{"compound": "tantalum tin germanide Ta₃SnGe₅", "space_group": "C2, No. 5", "method": "DFT-r2SCAN", "formation energy from the elements [eV per atom]": -0.11}
{"compound": "Au8In3Sn", "space_group": "R3m", "method": "PET-MAD-S 1.6 (machine-learned potential)", "formation energy from the elements [eV per atom]": -0.03}